DFT-PBEsol run on AgAl (P-3m1) finished: average Fermi velocity = 8.559 10⁵ m/s, orientationally averaged unscreened plasma frequency = 6.679 eV, in-plane Drude plasma frequency = 7.056 eV, unscreened plasma frequency along c = 5.852 eV, direction-averaged ρλ = 11.76 10⁻¹⁶ Ω m², ab-plane ρ × λ = 10.36 10⁻¹⁶ Ω m²
DFT-PBEsol run on Mg₃La (Fm3̄m) (remark: doubtful) finished: average Fermi velocity = 5.339 10⁵ m/s
RPBE run on RhTe (P63/mmc) (remark: doubtful) finished: average Fermi velocity = 4.462 10⁵ m/s
RPBE+D3 run on hcp Cd (P63/mmc), -0.75% biaxial strain in the (10-10) plane finished: average Fermi velocity = 11.82 10⁵ m/s, ⟨σ_∥⟩ (tension positive) = -0.404 GPa